Computed values

Within B3LYP-D4/C-PCM, the third transition state in the aqueous cleavage of the Zr-N bond of Zr(OH)3-NHZr(OH)3 (a cluster model of the oxidised surface of a nitride of Zr) by H2O2 (keeping its O-O bond) (3 further explicit waters, etchant at 1 mol/L, a path on which the metal first binds the new group; at this point: H transfer) is found to have a Zr-N distance (bond to the leaving group) of 2.359 Å and a magnitude of the imaginary frequency of 444 cm-1.
the first transition state in the aqueous cleavage of the Zr-N bond of Zr(OH)3-NHZr(OH)3 (a cluster model of the oxidised surface of a nitride of Zr) by HF2⁻ (3 further explicit waters, etchant at 1 mol/L, a path on which the metal first binds the new group; at this point: Zr-F forms) was studied in B3LYP-D4/C-PCM, where its Zr-N distance (bond to the leaving group) equals 2.231 Å, its Zr-F distance (forming bond) equals 3.011 Å and its angle between the forming bond and the bond to the leaving group equals 82 degrees.